Computed values

[HSE06] C4H4O4Pb (P21/c): calculated band gap = 4.71 eV
[HSE06] SrVO3 (Cmcm): calculated band gap = 3.48 eV
[r2SCAN] Sr3LaB24 (strontium lanthanum boride) (Cmmm): calculated band gap = 0.00 eV
[r2SCAN] Y3WAl3Ge2 (P-62m): calculated band gap = 0.00 eV
[HSE06] TlAgPuCl5 (thallium silver plutonium chloride) (C2/c): calculated band gap = 3.49 eV
[HSE06] CaInMoF6 (calcium indium molybdenum fluoride) (P-31c): calculated band gap = 4.00 eV
[HSE06] BaPdPb2Sn (I4mm): calculated band gap = 0.00 eV
[r2SCAN+rVV10] ordered Hf0.5Ti0.5Se2 (P2/m): calculated band gap = 0.06 eV